First-principles data

HgBeTe2 (I-42d, tetragonal), wavelength: 10600 / at 10600 nm, r2SCAN carried to HSE06's gap by Miller's rule / largest effective NLO coefficient among phase-matching directions at 10600 nm: 71.20 pm/V / NLO FOM d²/n³ (phase-matched, 10600 nm): 203.29 pm²/V² / powder d$_{eff}$ (λ = 10600 nm): 60.21 pm/V / maximum SHG coefficient d for parallel pump and harmonic polarizations at 10600 nm: 82.27 pm/V